Formula  Symmetry  System  Theory  Remark  ¹¹⁹Sn isotropic hyperfine parameter [MHz]  ¹¹⁹Sn dipolar hyperfine coupling T (A∥ = a_iso + 2T) [MHz]
rutile tin(IV) oxide  P42/mnm  In at the Sn position paired with Sb at the Sn position, charge +1, spin 1/2, about Cs symmetry, nucleus: Sn with 6 O at 2.01 to 2.17 Å, 2.17 Å from the atom with the most spin  HSE06  the isotropic part lacks core polarization  102  5.52